[HSE06] monoclinic TiGe₂O₆(001) (space group C2), film thickness 5.8 Å: ionization energy = 8.29 eV